Calculated properties

formula, symmetry, theory, result
scandium palladium germanide (Sc2PdGe2), "C2/m, #12", r²SCAN, maximum ρλ over the transport axes 31.8 ×10⁻¹⁶ Ω m²; transport spin polarisation 5 %
Pd12CuAg3 intermetallic, "P4/mmm, #123", r²SCAN, atomic volume 15.1 Å^3/atom
Ti3V4Mo2, C2/m, r²SCAN, NN V–Mo separation 2.57 angstrom; NN Ti–Mo separation 2.68 angstrom
C8H10O5, P21, r2SCAN+rVV10, Bader volume averaged over C sites 8.1 Å3; Bader volume averaged over H sites 4.9 Å3; Bader volume averaged over O sites 15.2 Å3
potassium scandium neptunium oxide (K2Sc2NpO6), "C2/m, #12", r²SCAN, valence-band separation Ev1 − Ev2 within the VBM spin channel 0.05 eV
C17H21N, P-1, r2SCAN+rVV10, hydrostatic pressure coefficient of the energy gap -151 meV/GPa; calculated bandgap volume deformation potential αV 1.60 eV; calculated hydrostatic deformation potential of the lowest direct gap (dE/d ln V) 1.54 eV; bulk modulus 10.6 GPa
V5Cr4Ga intermetallic, "P4/mmm, #123", r²SCAN, NN V–Cr separation 2.49 angstrom; NN V–Ga separation 2.64 angstrom
Ba5SrCa2 intermetallic, "Cmcm, #63", r²SCAN, closest Ca–Ca contact distance 3.92 angstrom; NN Sr–Ca separation 3.93 angstrom; NN Ba–Sr separation 4.03 angstrom; NN Ba–Ca separation 4.14 angstrom
hafnium palladium bismuth antimonide (Hf3Pd4Bi2Sb2), "I-42m, #121", r²SCAN, CBM effective mass 0.25 m_0
lanthanum titanium arsenide (LaTiAs), "P4/nmm, #129", r²SCAN, NN Ti–As separation 2.70 angstrom; NN La–As separation 3.09 angstrom
TaNb12Ir3 intermetallic, "Pmmm, #47", r²SCAN, maximum ρλ over the transport axes 24.5 ×10⁻¹⁶ Ω m²
L12 Co3Pt, -, r²SCAN, total DOS at the Fermi energy calculated with SOC 0.65 per eV per atom; atomization energy per atom with SOC 4.84 eV per atom
SrCaNiF6, P-31c, r2SCAN+U shifted to the HSE06 gap, refractive index in the long-wavelength limit 1.45; optical permittivity ε_opt 2.09; refractive index at a wavelength of 589 nm 1.45; static electronic birefringence 0.015; Δn(589 nm) 0.016; Abbe number 87
Sc2GeS, R-3m, r²SCAN, interband imaginary permittivity ε″ at 3 eV 9.4; interband imaginary permittivity ε″ at 5 eV 7.0
Tl2Np3SnS8, R3m, r2SCAN+rVV10, atomic volume 30.5 Å^3/atom
Li2Cu3SbO8, "R-3, #148", r²SCAN, in-plane (ab) hole effective mass 3.3 m_0; hole effective mass along c 3.5 m_0
C15H15ClO6, "P2_1, #4", r2SCAN+rVV10, C 2p PDOS per atom integrated over occupied states 2.6; barycentre of the filled part of the C 2p band referenced to the valence band edge Ev -4.84 eV; H 1s PDOS per atom integrated over occupied states 0.7; barycentre of the filled part of the H 1s band referenced to the valence band edge Ev -4.96 eV; O 2p PDOS per atom integrated over occupied states 4.4; barycentre of the filled part of the O 2p band referenced to the valence band edge Ev -3.81 eV
Ca7Pd2Au2 intermetallic, "Imm2, #44", r²SCAN, average Ca Bader charge 1.28 e; average Pd Bader charge -2.42 e; average Au Bader charge -2.05 e
LiBa2AsO, "P2_1/m, #11", r2SCAN+rVV10, Ba 5p PDOS per atom integrated over occupied states 5.9; barycentre of the filled part of the Ba 5p band referenced to the valence band edge Ev -12.92 eV; As 4s PDOS per atom integrated over occupied states 1.8; barycentre of the filled part of the As 4s band referenced to the valence band edge Ev -8.93 eV; As 4p PDOS per atom integrated over occupied states 4.9; barycentre of the filled part of the As 4p band referenced to the valence band edge Ev -0.91 eV
Ti6Fe5Ni intermetallic, "Cmmm, #65", r²SCAN, density of electronic states at εF 0.49 per eV per atom
rubidium actinium plutonium oxide (Rb4Ac3PuO8), "R-3m, #166", r2SCAN+U, average Rb Bader charge 0.80 e; average Ac Bader charge 2.16 e; average Pu Bader charge 2.03 e; average O Bader charge -1.47 e
orthorhombic YFeO3, Pnma, r2SCAN+U, average Y Bader charge 2.24 e; average Fe Bader charge 1.89 e; average O Bader charge -1.38 e
Sc6C2O3N, "C2/m, #12", r²SCAN, bulk elastic modulus 184 GPa
Tl3CrSb2Se6, "C2/m, #12", r2SCAN+rVV10, VB effective density of states at 300 K 4.2e+18 cm⁻³; valence-band separation Ev1 − Ev2 within the VBM spin channel 0.21 eV; absolute energy difference between the majority- and minority-spin VBMs 0.26 eV